First-principles data

bare a-Al2O3, surface Al atom (bonded to 4 O, and to N of the adsorbate; 1.2 Å below the adsorbate-free surface's top heavy atom) beside intact adsorbed pyridine, coverage 0.90 per nm² / HSE06 ΔSCF on r²SCAN+rVV10 geometries (remark: one small patch, and a learned potential made the glass; a bond of the surface opens) / Al 2p3/2 binding energy shift relative to the substrate peak: 0.38 eV
bare, unpassivated (10-10) AlN, surface Al atom (bonded to 3 N, and to N of the adsorbate; 0.2 Å above the adsorbate-free surface's top heavy atom) beside the adsorbed product of the step SiH3(NiPr2) → SiH3* + NiPr2*, coverage 1.08 per nm² / r²SCAN ΔSCF on r²SCAN+rVV10 geometries (remark: its lab check passed, but had no case like this; the product may have lower forms) / Al 2p3/2 binding energy shift relative to the substrate peak: 0.71 eV / initial-state term of ΔE_B(Al 2p3/2) relative to the substrate line: 0.61 eV / final-state relaxation term in BE(Al 2p3/2) − BE(substrate Al 2p3/2): 0.10 eV